We ran RPBE-D3//r2SCAN+rVV10 on N2H4 adsorbed on amorphous SiO2 with 4.1 Si-CH3 per nm² (coverage 0.69 per nm², intact) (remark: not checked against measurements; one small patch, and a learned potential made the glass) and found that its adsorbate binding energy Eb (more negative = stronger binding) is -0.55 eV.